## Fe5Ir [Cmmm]
PET-OMat-S (machine-learned potential) results
ΔH_f: 0.0 eV atom⁻¹

## Ni₂FePt₁₂ [I4/m]
DFT-PBEsol results
ΔH_f: -0.1 eV atom⁻¹